Calculated properties

ωB97M-V//ωB97X-D3(BJ) predicts that the gas-phase electron-impact dissociative ionization e + MoOBr → MoO⁺ + Br + 2e (remark: not checked against measurements; a ground state's spin is unsure) has a thermochemical threshold Eth(0 K) of 11.57 eV.
rev-vdW-DF2 gives Al(CH3CH(CH3)O)(C2H5)(ad) → Al(C2H5)(ad) + CH3CH(CH3)O(ad) on γ-TiAl(110) (Al termination) (remark: this method puts whole depositions too far uphill) a reaction energy with each species adsorbed separately of 0.20 eV.
HSE06-D3(BJ)//r2SCAN+rVV10 gives the reaction O-[C3H9Si]* + GaCl3 → O-GaCl2* + [C3H9Si]Cl at a full inhibitor layer of (dimethylamino)trimethylsilane (bound by SiMe3(NMe2) + H* → SiC3H9* + C2H7N; 2.7 per nm²), less one molecule per cell, on amorphous Al2O3 with 7.2 OH per 100 Å² of surface (1.11 nm² cell) (remark: not checked against measurements; one patch of a glass that a learned potential made; the slab has a lower form) a saddle-point energy relative to the isolated reactants of -0.20 eV, an Ea from the adsorbed state of 2.07 eV, an adsorbed-product state energy with respect to the isolated reactants of -0.47 eV and a ΔE_rxn (separated reactants → separated products) of -0.14 eV.
DFT (r2SCAN) gives the beta-Sn twin boundary with twin plane (323) (remark: this method missed its lab check; r2SCAN puts another bulk phase lower; a lower structure may exist; may depend on the cell's size; the boundary is a wide layer; sensitive to the k-points) an excess energy of the grain boundary per unit area of 0.247 J/m2 and a ΔV/A of 0.55 Å.
transition-state theory on rev-vdW-DF2//r2SCAN+rVV10 (no better than guessing on published processes) predicts that the initial uptake of bis(acetylacetonato)dicarbonylruthenium after the inhibitor aniline (100 Pa; a full layer wherever it stays) on bare Ru(0001) vs. a-SiO2 (4.1 OH/nm²) (precursor at 10 Pa) (remark: this method missed its lab check on sticking probabilities; first steps on ideal surfaces, not a film's selectivity; one patch of a glass that a learned potential made; the limits are for a further step that takes 1 s or no time; the slab has a lower form; this approach missed its lab check on selectivity; uptake on Ru(0001) may be too high; uptake on SiO2 is rough) has a lower bound on the base-10 logarithm of the uptake rate on Ru(0001) relative to SiO2 at 150 °C of 6.8, a lower bound on the base-10 logarithm of the uptake rate on Ru(0001) relative to SiO2 at 350 °C of 7.2, an upper limit of log10 of the uptake rate on Ru(0001) over that on SiO2 at 150 °C of 12.8 and an upper limit of log10 of the uptake rate on Ru(0001) over that on SiO2 at 350 °C of 10.0.
DFT (r2SCAN) predicts that a Ga atom (bonded to 4 O; 2.54 Å from the defect) at interstitial H (charge -1; as a hydroxyl; nearest metals Ga at 2.5 Å, In at 2.8 Å, Zn at 3.1 Å, Ga at 3.2 Å and Zn at 5.4 Å) in underdense amorphous InGaZnO4 of density 5.24 g/cm³ (remark: such values missed their lab check; a learned potential made the glass; it may ionize in a larger cell; metals trap two of the electrons, and in HSE06 such forms are almost never as stable as charge +1; includes a lasting rearrangement of the glass) has a ⁷¹Ga quadrupole coupling C_Q (eQV_zz/h) of 17.2 MHz and a quadrupole asymmetry parameter η of 0.56.
PBE0-D3(BJ)//ωB97X-D3(BJ) predicts that the gas-phase dissociation MoCp(CO)3 → Mo(CO)3 + Cp (remark: not checked against measurements) has a BDE at 0 K of 3.82 eV.
r2SCAN+rVV10 predicts that a surface O atom (bonded to 2 Ga, and to Ga of the adsorbate; 1.7 Å below the adsorbate-free surface's top heavy atom) beside the adsorbed product of the step O-H* + GaMe3 → O-GaMe2* + CH4 on hydroxylated β-Ga2O3(010), with 5.8 terminal OH and 5.8 bridging OH per nm² (coverage 0.73 per nm²) (remark: the product may have lower forms) has a smallest bonded O–Ga distance of 1.87 Å, a longest O-Ga bond distance of 1.91 Å and an O(surface)-Ga(adsorbate) bond distance of 1.93 Å.
DFT (r2SCAN) gives a Mo atom (bonded to 10 Mo at 2.56 to 3.20 Å and 1 Al at 2.57 Å; in the electrode's outer plane) in a stack of Mo(110)/amorphous Al2O3/Mo(110) stack (remark: one small model of the interface; the stack has a lower, rebuilt form) a net atomic charge of Mo from Bader analysis of the ground state of -0.48 e.
r2SCAN ΔSCF gives a Zn atom (neighbours O at 1.92, 1.97, 2.10 and 2.35 Å; H at 1.64 Å; nearest metal Zn at 2.78 Å; 1.64 Å from the defect) at an O vacancy holding two H (charge 0; as two H on metals; the missing O was bonded to 1 In and 3 Zn; nearest metals Zn at 1.9 Å, Zn at 1.9 Å, In at 2.1 Å, Zn at 2.2 Å and In at 3.6 Å) in amorphous In-Ga-Zn-O (In:Ga:Zn = 5:1:6) (remark: not checked against measurements; a learned potential made the glass) a Zn 2p binding energy relative to the average for zinc in the defect-free film of -0.03 eV.
ωB97X-D3(BJ) gives gaseous Sn(acac)⁻ (triplet, anion of: (acetylacetonato)tin) (remark: a ground state's spin is unsure) a distance between the central Sn atom and a coordinating O atom of 2.086 Å and an O-Sn-O bond angle of 89 deg.
transition-state theory on optB88-vdW//r2SCAN+rVV10 gives the reaction NH2* + CF3COOH → O2CCF3* + NH3 on amorphous Si3N4 with surface densities of 4.3 NH2 and 4.3 NH per nm² (1.16 nm² cell, gas at 10 Pa) (remark: r2SCAN+rVV10 missed its lab check on sticking probabilities; its edge-sharing tetrahedra may be unusually reactive; one patch of a glass that a learned potential made; the slab has a lower form) an activation energy for reaction out of the adsorbed state from the Arrhenius equation at 250 °C of 0.58 eV, a log10(k/s⁻¹) from the adsorbed state at 250 °C of 6.9, a log10 kr (reverse reaction, kr in s⁻¹) at 250 °C of 2.8 and a log10 of the reaction probability per surface collision at 250 °C of -1.6.
one-shot HSE06 on r2SCAN+rVV10 orbitals and geometries gives a free-standing (100) slab of polar orthorhombic (Pca21) Hf0.5Zr0.5O2 with 6 cation layers (polar axis c, Hf and Zr in alternate planes, with 1 HF taken up on each face per 26 Å² cell) (remark: not checked against measurements; sensitive to the arrangement of H; the k-mesh can miss a band edge) an IP of the P+ surface of 8.58 eV, an ionization potential of the negatively polarized surface of 8.80 eV, an E_vac − E_CBM at the positive polar face of 2.88 eV, an electron affinity (EA) on the face with negative polarisation charge of 3.09 eV and a calculated band gap (counting any surface states) of 5.70 eV.
LAK on r2SCAN geometries gives a Ga atom (neighbours O at 1.84, 1.85, 1.88 and 1.89 Å; nearest metal Ga at 3.14 Å; 4.55 Å from the defect) at an O vacancy (charge +1; the missing O was bonded to 1 In and 1 Ga; nearest metals Ga at 1.9 Å, In at 1.9 Å, Ga at 2.7 Å, Zn at 3.0 Å and Ga at 3.6 Å) in amorphous In-Ga-Zn-O (In:Ga:Zn = 1:4:1) (remark: a learned potential made the glass; this form is never the stable one in HSE06) a spin-up minus spin-down s-electron count in the atomic PAW sphere of 0.002 electrons, a p component of the local spin magnetization in the PAW sphere of 0.002 electrons and a net spin of d character in the atom's projector augmented-wave sphere of 0.001 electrons.
r2SCAN ΔSCF gives an O atom (bonded to 1 Al at 1.87 Å and 2 Hf at 2.02 to 2.21 Å; 1.7 Å into the monoclinic HfO2(001) from the electrode's outer plane) in a stack of Ti3AlC(001)/monoclinic HfO2(001)/Ti3AlC(001) (remark: atoms' shifts narrowly missed their lab check; one small model of the interface; the stack's own moments are left out; the shift's zero is unsure by a few tenths of an eV) an O 1s core-level shift with respect to the mean binding energy 3–5.5 Å from the metal in m-HfO2(001) of -0.71 eV.
r2SCAN+rVV10 gives hexafluorobutadiene adsorbed on bare Co(0001) (coverage 1.19 per nm², intact) (remark: this method missed its lab check) an adsorbate binding energy Eb (more negative = stronger binding) of -1.68 eV.
ωB97X-D3(BJ) gives the reactant complex of the gas-phase reaction Al(CH3CH(CH3)O)(CH3)2 + Si(OOH)(OSiH3)3 → Al(OOSi(OSiH3)3)(CH3)2 + CH3CH(CH3)OH (singlet; second reactant: a molecular model of a hydroperoxide; surface modeled: silica) a ΔS with respect to the free reactants at 298 K and 1 bar of -255.8 J/(mol K), an Al–O distance for the extra bond between the two reactants of 1.99 Å, a bond order (Mayer) of the additional Al···O bonding interaction between the reactants of 0.46 and a q_Hirshfeld (first reactant fragment) of -0.08 e.
r2SCAN+rVV10//rev-vdW-DF2 gives the dissociation of Al(N(CH3)2)3I* into Al(N(CH3)2)2I* and N(CH3)2* on Al-terminated Al3Ta(110) (remark: this method puts whole depositions too far uphill) a reaction energy with each species adsorbed separately of -1.20 eV.
r2SCAN ΔSCF predicts that an O atom (of a hydroxyl; neighbours Ga at 1.90 Å (which has 4 O), Zn at 2.06 Å (4 O), Zn at 2.24 Å (5 O); H at 1.008 Å; 1.01 Å from the defect) at interstitial H (charge -1; as a hydroxyl; nearest metals Zn at 2.3 Å, Ga at 2.5 Å, Ga at 2.5 Å, Zn at 2.6 Å and Zn at 2.8 Å) in amorphous In-Ga-Zn-O (In:Ga:Zn = 2:1:2) (remark: a learned potential made the glass; metals trap two of the electrons, and in HSE06 such forms are almost never as stable as charge +1; without the cell's charged background, about 0.2 eV higher per unit of positive charge) has an O 1s binding energy relative to the average for oxygen in the defect-free film of 1.33 eV.
transition-state theory on rev-vdW-DF2 with r2SCAN+rVV10's prefactor predicts that a lone In ad-atom directly on InP(110), with no layer in between (remark: the same calculation in r2SCAN+rVV10 missed its lab check on barriers) has a site-to-site jump frequency per path along the second-easiest direction at 25 °C of 5800 s⁻¹, a site-to-site jump frequency per path along the second-easiest direction at 100 °C of 290000 s⁻¹, a site-to-site jump frequency per path along the second-easiest direction at 250 °C of 2.4e+07 s⁻¹ and a site-to-site jump frequency per path along the second-easiest direction at 400 °C of 2.9e+08 s⁻¹.
LC-ωPBE-D3(BJ)/SMD//B3LYP-D4 predicts that Si–N bond rupture upon HCl attack on the silicon nitride model compound Si(NHSiH3)2F-NHSiH3 in aqueous media (3 further explicit waters, etchant at 1 mol/L, its parts already together, an alternative to the lowest path found, associative path) (remark: this method missed its lab check; ωB97M-V's Si-N barriers are far below those from measured etch rates) has a ΔG‡ at 25 °C (maximum rise in G from the reactants or any prior minimum) of 54.6 kJ/mol.
transition-state theory with Eckart tunneling on r2SCAN-D4//ωB97X-D3(BJ) predicts that the gas-phase reaction Mo(CO)5 + SiH3NHSiH3 → MoH(N(SiH3)2)(CO)5 (second reactant: a molecular model of an imide bridge; surface modeled: silicon nitride) (remark: not checked against measurements) has a log₁₀ of the rate coefficient in cm³ molecule⁻¹ s⁻¹ at 100 °C in the high-pressure limit of -26.9, a log₁₀ of the rate coefficient in cm³ molecule⁻¹ s⁻¹ at 200 °C in the high-pressure limit of -24.5, a log₁₀ of the rate coefficient in cm³ molecule⁻¹ s⁻¹ at 300 °C in the high-pressure limit of -22.9 and a log₁₀ of the rate coefficient in cm³ molecule⁻¹ s⁻¹ at 400 °C in the high-pressure limit of -21.7.
DD-PBE0 on HSE06 geometries predicts that a Ga vacancy in zincblende GaAs [F-43m, No. 216] (charge 0, spin 3/2, about C3v symmetry, nucleus: As with 3 Ga at 2.45 to 2.46 Å, 3.85 Å from the atom with the most spin, mean of 3 alike) has a net unpaired spin inside the atomic Voronoi polyhedron of 0.350 electrons.
HSE06 + one-dimensional multiphonon theory gives Co at an interstitial site in monoclinic HfO2 [P2_1/c, No. 14] (net spin 2 μB at charge +3 and 1 μB at charge +2) (remark: the host also self-traps holes; the repulsion is overstated; such values missed their lab check badly, and real capture can be far faster) a direct NMP hole capture cross section, 300 K, charge state +2 of 3.7e-20 cm², a direct NMP hole capture cross section, 150 K, charge state +2 of 1e-21 cm², a direct NMP hole capture cross section, 450 K, charge state +2 of 1.9e-19 cm², a direct multiphonon hole capture coefficient at 300 K for the defect in charge state +2 of 2.5e-13 cm³/s and a local Arrhenius activation energy of the cross-section for capturing a hole at charge +2, near 300 K of 0.12 eV.
CCSD(T)//ωB97X-D3(BJ) predicts that the gas-phase dissociation SnH3(OMe) → SnH2(OMe) + H (remark: not checked against measurements) has a BDE at 0 K of 3.17 eV.
r2SCAN+rVV10 predicts that a short-circuited LaNiO3(001)/HfO2(001)/LaNiO3(001) capacitor with a polar Pca2_1 film and NiO2-terminated electrodes (8 cation planes thick, cubic perovskite LaNiO3 strained to fit the film, abrupt single-domain model, polarization counted from cubic fluorite, at the interface that the polarization points away from) (remark: not checked against measurements; the electrode is strained by up to 6.6%; an electrode reconstructed) has an interlayer spacing between the last cation layer of the film and the first electrode layer of 2.56 Å, a corrugation of the electrode plane nearest the film of 1.04 Å, a Bader charge per unit area of the electrode half nearer the interface of -1.21 e/nm², a mean Bader charge q_Bader of the film's outermost O of -1.03 e and a largest outward offset of the film's O from its terminal cation layer of 0.93 Å.
r2SCAN + a Boltzmann size-effect model predicts that CrB-type CaSi [Cmcm] ((001) top surface, current in that plane and perpendicular to [100], single crystal with fully diffuse surfaces) (remark: not checked against measurements; its bulk resistivity comes from a calculation that missed its lab check) has a resistivity of a 5 nm wide square wire at 295 K of 181 μΩ-cm, a resistivity of a 10 nm wide square wire at 295 K of 123 μΩ-cm and a resistivity of a 20 nm wide square wire at 295 K of 93.2 μΩ-cm.
transition-state theory on ωB97M(2)//PBE0-D3(BJ) predicts that the gas-phase reaction Pb(OiPr)4 → PbH(OiPr)3 + Me2CO (remark: not checked against measurements) has a decadic logarithm of k∞ in s⁻¹ at a temperature of 200 °C of -5.4, a decadic logarithm of k∞ in s⁻¹ at a temperature of 300 °C of -1.9 and a decadic logarithm of k∞ in s⁻¹ at a temperature of 400 °C of 0.6.
ωB97M-V//ωB97X-D3(BJ) gives the gas-phase dissociation AsH2(OtBu)⁺ → AsH2⁺ + OtBu (remark: not checked against measurements; the ion is at best metastable) an energy of dissociation at 0 K of 3.36 eV.
hybrid DFT (HSE06) gives a-In-Ga-Zn-O (In:Ga:Zn = 4:1:1) containing an O_i defect (at a site where it rests at charge 0 as a peroxide ion, with O bonded to In at 2.22 Å, In at 2.30 Å, In at 2.30 Å, and O bonded to In at 2.16 Å, In at 2.17 Å) (remark: a learned potential made the glass; not checked against measurements, and a related check on crystals missed; a single hole may be bound too weakly; one site in one model; includes a lasting rearrangement of the glass) a (0/−1) acceptor level below the conduction band of 0.08 eV, a (−1/−2) double acceptor level below the conduction band of 1.05 eV, a (0/−1) acceptor level above the valence band of 2.02 eV and a (−1/−2) double acceptor level above the valence band of 1.06 eV.
r2SCAN+rVV10 on r2SCAN geometries predicts that one extra Al atom in phosphosilicate glass whose P:Si atomic ratio is 1:8 (mean over cells' lowest sites) (remark: not checked against measurements; the glass is a bond-switching model) has a (+3/+1) transition level above the valence band of 0.82 eV.
r2SCAN on HSE06 geometries gives Pt on a lattice site in Si-I (charge +1, spin 1/2, about C3v symmetry, nucleus: Si with 4 Si at 2.35 to 2.37 Å, 6.04 Å from the atom with the most spin, mean of 3 alike) a net unpaired spin inside the atomic Voronoi polyhedron of 0.038 electrons.